{"compound": "α-cristobalite SiO2(101) with 4.9 single silanols per nm²", "system": "band of the O-H stretch of OH bonded to B (one mode per cell) at the reacting site after the step B-O-H* + Hf(NMe2)4 → B-O-Hf(NMe2)3* + HNMe2 (earlier: BCl3 binds at O-H and loses Cl as HCl, then H2O replaces the grafted group's Cl with OH, releasing HCl (twice)), 1.6 nm² cell", "method": "rev-vdW-DF2", "remark": "the product may have lower forms", "d_avg of the bonds involved in the stretching mode [Å]": 0.973}